First-principles data

According to DFT-HSE06, Ag_Zn-N_O in wurtzite ZnO (P6_3mc, no. 186) (charge +1, spin 1/2, about Cs symmetry, nucleus: Zn with 3 O at 1.94 to 1.96 Å, 3.09 Å from the atom with the most spin, mean of 2 alike) (remark: this charge is never the stable one; the ground state is unsure; the isotropic part lacks core polarization) has a zinc-67 hyperfine interaction along the principal axis of weakest coupling of -55.8 MHz, a ⁶⁷Zn HFC tensor eigenvalue of intermediate magnitude of -56.3 MHz and a largest-magnitude principal value of the ⁶⁷Zn hyperfine tensor of -68.2 MHz.